First-principles data

P21/c ZrO2 co-doped with 6.25% La and 3.12% Ti on the cation sublattice, charge-compensated by vacancies on 1.56% of O sites, fully relaxed Zr29La2TiO63 supercell, one special quasi-random structure / DFT-LDA / orientationally averaged static dielectric constant, clamped cell: 20.3 / lowest principal clamped static permittivity ε^S: 17.2 / intermediate principal static dielectric constant (strain-clamped): 20.8 / ε_max^S (static, largest principal value): 22.9
amorphous 10:1:1 indium-gallium-zinc oxide, O atom (bonded to 4 In; 3.34 Å from the defect) at an O vacancy holding one H (charge +1; as H on metal; the missing O was bonded to 3 In; nearest metals In at 1.9 Å, In at 2.2 Å, In at 2.8 Å, In at 3.3 Å and In at 3.6 Å) / r2SCAN meta-GGA (remark: such values missed their lab check; a learned potential made the glass; the sign means little, as η is near 1) / ¹⁷O NMR quadrupolar coupling parameter C_Q: -2.23 MHz / asymmetry parameter of the nuclear quadrupole interaction: 0.99
reaction Si(CH3)2(N(C(CH3)(NCH3))(CH3))* → Si(CH3)(N(C(CH3)(NCH3))(CH3))* + CH3* on Cu(111) / optB88-vdW//rev-vdW-DF2 (remark: not checked against measurements) / energy of reaction with all species adsorbed separately: 1.07 eV
the gas-phase abstraction ZrCl4 + H → ZrCl3 + HCl / PW6B95-D3(BJ)//ωB97X-D3(BJ) (remark: the same calculation in ωB97M-V missed its lab check on activation energies; the saddle lies below the separated products) / enthalpy of activation at 298 K (doublet pathway, from separated reactants): 43.4 kJ mol⁻¹
oxygen vacancy occupied by one hydrogen atom in low-density amorphous InGaZnO4 (ρ = 5.53 g/cm³), H attached to both Ga (1.63 Å) and Zn (1.79 Å), 2.59 Å from the closest O, charge state q = +1 / r2SCAN meta-GGA (remark: a learned potential made the glass; this method's wavenumbers just missed their lab check) / highest H vibrational frequency in the harmonic approximation: 1669 cm^-1 / Bader charge of the hydrogen atom: -0.43 e
amorphous In-Ga-Zn oxide (In:Ga:Zn = 1:3:2), O atom (bonded to 2 Ga and 1 Zn; 3.33 Å from the defect) at an O vacancy holding one H (charge +1; as H on metal; the missing O was bonded to 2 In and 1 Ga; nearest metals Ga at 1.8 Å, In at 2.1 Å, In at 2.2 Å, Ga at 3.1 Å and Ga at 3.2 Å) / HSE06 on r2SCAN geometries (remark: such values missed their lab check; a learned potential made the glass) / ¹⁷O NMR quadrupolar coupling parameter C_Q: -4.30 MHz
gaseous MnMe(CO)2⁻, quartet, anion of: dicarbonyl(methyl)manganese / r2SCAN-D4//ωB97X-D3(BJ) (remark: the doublet is spin-contaminated, so the true gap may differ much) / change in electronic energy from quartet to doublet: 0.05 eV
clean Ru(0001), reaction Hf(NMe2)4 → Hf(NMe2)3* + NMe2* (Hf(NMe2)4 = tetrakis(dimethylamido)hafnium) at a full inhibitor layer of ethanethiol (bound by EtSH → C2H5S* + ½ H2; 6.3 per nm²), less one molecule per cell,, A = 1.57 nm² per cell / optB88-vdW//r2SCAN+rVV10 (remark: not checked against measurements; a structure isn't fully relaxed; from a constrained structure, not a true saddle; the inhibitors move aside, over an unknown barrier) / transition-state energy referenced to the reactants at infinite separation: 2.63 eV / ΔE‡ (from the adsorbed state): 3.45 eV / increase in TS energy caused by the inhibitor, relative to the uninhibited surface, each at its best site: 5.19 eV
yttrium-doped tetragonal Hf0.5Zr0.5O2 (space group P42/nmc) with Y on 6.25% of its cation sites and compensating vacancies on 1.56% of its O sites, on a (001) polar-phase template at -3% epitaxial strain, in its own energetically favored orientation, one Hf15Zr15Y2O63 quasirandom configuration / HSE06 on r2SCAN+rVV10 geometries (remark: not checked against measurements) / theoretical VBM–CBM gap (counting any defect levels): 5.7 eV
baddeleyite-type HfO2, boron interstitial, net magnetization 0 μB (q = -1), 1 μB (q = -2) / DD-r2SCAN (remark: a lower electronic state was found; one charge is never the lowest (negative U); such values missed their lab check) / vertical optical transition energy for electron ionization at q = -2: 2.60 eV
methylated silica glass (SiCOH) with three Si atoms per methyl group (simulation cell Si30C10O55H30), one HF molecule, at rest in the lowest-energy site of one cell, centered 2.45 Å from the nearest atom of the pristine glass, shortest contact H–O 1.64 Å / r2SCAN+rVV10 (remark: the glass is a bond-switching model) / net AIM charge on the molecule: -0.05 e / molecular bond length: 0.954 Å / largest shift in position of a host atom: 0.21 Å / host strain energy: 0.06 eV
amorphous SiO2 with 4.1 OH per 100 Å² of surface, reaction [C4H12NSi]* + Mo(PhEt)2 → [C4H12NSi]Mo(PhEt)* + PhEt (Mo(PhEt)2 = bis(ethylbenzene)molybdenum) at a full inhibitor layer of bis(dimethylamino)dimethylsilane (bound by SiMe2(NMe2)2 + H* → SiC4H12N* + C2H7N; 2.1 per nm²), less one molecule per cell,, 1.45 nm² surface unit cell, gas-phase pressure of 10 Pa / transition-state theory on r2SCAN+rVV10 (remark: not checked against measurements; a lower path may exist; from a constrained structure, not a true saddle; one patch of a glass that a learned potential made; the reference layer relaxed to a lower form; the slab has a lower form; with estimated vibrations) / log10 of the site-normalised net rate (s⁻¹) at 150 °C, parallel reactions not considered: -22.5 / log10 of the site-normalised net rate (s⁻¹) at 250 °C, parallel reactions not considered: -18.6 / log10 of the site-normalised net rate (s⁻¹) at 350 °C, parallel reactions not considered: -15.9
isolated neutral Sr–Xe diatomic system, lowest electronic state obtained, classical binary collision, repulsive part of the potential only, energy in the centre-of-mass frame / scalar-relativistic r2SCAN (remark: not checked against measurements) / transport cross section at 100 eV: 6.21 Å² / transport cross section at 300 eV: 3.64 Å² / transport cross section at 1000 eV: 1.91 Å² / transport cross section at 3000 eV: 1.01 Å²
gaseous RhOBr2⁻, triplet, anion of: dibromooxorhodium / ωB97M-V//ωB97X-D3(BJ) (remark: the singlet is spin-contaminated, so the true gap is probably about twice this) / electronic energy of the singlet state with respect to the triplet state: 0.25 eV
hydroxylated monoclinic ZrO2(-111), with 4.5 bridging OH per nm², reaction O-H* + HfCp(NMe2)3 → O-Hf(C5H5)(NMe2)2* + HNMe2 (HfCp(NMe2)3 = (cyclopentadienyl)tris(dimethylamido)hafnium), 1.33 nm² cell / r2SCAN+rVV10 / d_TS(H–N) of the bond formed in the reaction: 1.44 Å / d_TS(Hf–O) of the bond formed in the reaction: 2.09 Å / d_TS(O–H) of the bond cleaved in the reaction: 1.07 Å / d_TS(Hf–N) of the bond cleaved in the reaction: 2.31 Å / lower bound on ν_imag of the transition state: 197 cm^-1 / ZPE correction to the transition-state energy, relative to the separated reactants: 0.06 eV
AlMe2Cl adsorbed on W(110), with half a layer of O in threefold hollows (2×1), coverage 0.88 per nm², intact / vdW-DF2 (remark: not checked against measurements; at best metastable, as a reacted form is lower in r2SCAN+rVV10) / E_ads (vs. ½ [AlMe2Cl]2): -0.79 eV
V_O defect in amorphous In-Zn oxide, In/Zn = 2/1, 168-atom cell, configuration 7 / HSE06 (relaxed in HSE06) (remark: a learned potential made the glass; not checked against measurements; the RPA puts such levels lower in energy) / defect level +2/0 below E_C (positive = below the CBM), with each charge state at its minimum-energy site: -0.45 eV
the aqueous cleavage of the Hf-O bond of Hf(OH)3-OTi(OH)3 (a cluster model of doped or mixed HfO2) by F⁻, 3 further explicit waters, etchant at 1 mol/L, an alternative to the lowest path found, a path on which the metal first binds the new group / ωB97M-V/C-PCM//B3LYP-D4 (remark: this method missed its lab check; the metal has fewer neighbors than in many solids, so may react far more easily than its film; the metal may hold too few waters; ωB97M-V's barriers on metals are below measured ones; forms with a further bridge, which can be much lower, were left out) / ΔG‡ at 25 °C (maximum rise in G from the reactants or any prior minimum): 90.2 kJ mol⁻¹
CH3F* on Rh(211) / detailed balance with unit sticking on rev-vdW-DF2 (remark: this method missed its lab check on binding energies) / log10(k_des/s⁻¹) at 200 °C: 11.2 / log10(k_des/s⁻¹) at 300 °C: 11.6 / log10(k_des/s⁻¹) at 400 °C: 11.9
monoclinic Ga2O3, gallium vacancy complexed with a scandium atom occupying a gallium lattice site, in the lowest-lying minimum on its diffusion path / HSE06 hybrid DFT (remark: depends on the cell's size; a rival form or path lies close; not checked against measurements) / algebraically smallest eigenvalue of P_ij, the elastic dipole tensor, in the -3 charge state with E_F at the valence-band edge (positive if the crystal expands): 2.6 eV / elastic dipole P_mid (intermediate eigenvalue, positive for outward expansion of the crystal), charge -3, E_F = VBM: 10.6 eV / largest principal value of the elastic dipole tensor in charge state -3 with the Fermi level at the VBM (positive for lattice expansion): 16.8 eV
isolated neutral C–Na diatomic system, lowest-lying state found, central collision (b = 0), energy in the centre-of-mass frame / scalar-relativistic MP2 (remark: not checked against measurements) / minimum internuclear distance at a collision energy of 1000 eV: 0.2581 Å / minimum internuclear distance at a collision energy of 3000 eV: 0.1402 Å
F substituting for S in free-standing monolayer 1T-ZrS2 / r2SCAN+rVV10 with spin–orbit coupling (remark: a shallow level, mostly set by the cell's size; depends on the cell's size; such values missed their lab check) / (0/1+) defect level above the top of the valence band: 1.32 eV / donor ionization energy (0/1+): 0.18 eV / ε(+1/0) − E_vac: -5.44 eV
[Co(C3H2O4)2(H2O)2]2− in water, octahedral, quartet, ligand bound by 4 carboxyl O; ligand, in any protonation state: malonate / B3LYP-D4/C-PCM with 12 explicit outer waters / average distance from cobalt to the coordinated carboxyl oxygen: 2.095 Å / mean bond length ⟨Co–O_w⟩: 2.167 Å / n_HB donated to outer-shell waters: 3 / hydrogen-bond number N_HB (donor: outer waters, acceptor: solute): 12
Si-N cleavage reaction in the SiN_x wet etch by aqueous HF (model cluster Si(NHSiH3)2(NH2)-NH2), 1 M etchant, 3 more waters treated explicitly, associative channel / r2SCAN-D4/SMD//B3LYP-D4 (remark: this method missed its lab check; the change with temperature is unreliable; ωB97M-V's Si-N barriers are far below those from measured etch rates) / common logarithm of the transition-state theory (TST) rate per bond per second in 1 molar etchant at 80 °C: 9.5